{"compound": "ZrO2 (polar orthorhombic Pca2₁) doped with Mg on 3.12% of the cation sublattice and charge-balanced by vacancies on 1.56% of O sites", "system": "0% biaxially strained (111) film, disorder represented by a single Zr31MgO63 SQS, concerted polarization flip, polar and spacer layers exchanging roles", "method": "HSE06 on r²SCAN+rVV10 geometries", "calculated energy gap (at the transition state) [eV]": 5.37}
{"compound": "O2_ad → 2 O_ad on Cu(111)", "method": "RPBE//rev-vdW-DF2", "forward barrier Ea,fwd, referenced to the adsorbed reactant [eV]": 0.13, "transition-state energy referenced to the vapour-phase reactant [eV]": -0.05}
{"compound": "O at an interstitial site in amorphous In-Zn oxide (In:Zn = 5:1 at. ratio)", "system": "at a site where it rests at charge 0 as a peroxide ion, with O bonded to Zn at 2.05 Å, In at 2.30 Å, In at 2.37 Å, and O bonded to In at 2.12 Å, In at 2.23 Å, In at 2.39 Å, Fermi level at the conduction band minimum, against ½O2", "method": "HISS", "remark": "a learned potential made the glass; not checked against measurements, and a related check on crystals missed; a single hole may be bound too weakly; one site in one model; includes a lasting rearrangement of the glass", "defect formation energy E^f[X^q] for q = -1 [eV]": -0.50}
{"compound": "monolayer ZrSe2 on a polar monolayer of α-In2Se3-type Ga2Se3", "system": "1×1 on 1×1 cells, the polar layer strained to fit, the polar layer's dipole towards ZrSe2, which lies on its fourfold side", "method": "optB86b-vdW", "remark": "not checked against measurements; rough, as the gap is nearly or fully closed", "E_VBM − E_vac (top side) [eV]": -5.333, "CB edge position vs. top vacuum level [eV]": -5.334}